First-principles data

[r²SCAN+U] Na2CuFeO4 (space group R-3m, no. 166): maximum local magnetic moment = 4.02 μ_B, saturation magnetisation μ_0M_s = 0.42 T, magnetic energy difference ΔE = E_other − EFM (lowest-energy other order) = -2 meV per magnetic atom